{"compound": "monoclinic hafnium oxide", "system": "Hᵢ–La_Hf, net spin moment: 1 μB for charge -1, 0 μB for charge -2, metastable defect configuration for charge -1", "method": "HISS", "remark": "one charge is never the lowest (negative U); such barriers missed their lab check, and real ones can be far lower", "classical activation energy for electron capture at charge -1, from the CC diagram [eV]": 0.27, "Marcus barrier for conduction-band electron capture by the -1 charge state [eV]": 0.27}